Calculated properties

Task: estimate the PBEsol result for the band of the bend of OH bonded to Ru and Si (mixed with the rock of CH3 bonded to C; one mode per cell) at the reacting site after the step O-H* + Ru(EtCp)(dmpd) → O-Ru(dmpd)* + EtCpH (dmpd = 2,4-dimethylpentadienyl) on SiO2(101) (α-cristobalite, 4.9 single silanols/nm²) (1.6 nm² cell) (remark: such values missed their lab check in r2SCAN+rVV10; the product may have lower forms).
Answer: ω_harm 1033 1/cm

Task: estimate the PBEsol result for the band of the Si-H stretch of SiH bonded to three Si (2 modes per cell) at the reacting site after the step SiHCl3(g) → SiHCl2* + Cl* (at two neighbouring top atoms (bare Si and bare Si)) on otherwise H-covered Si(111) (1.2 nm² cell) (remark: the product may have lower forms).
Answer: intensity-weighted mean harmonic frequency 2114 1/cm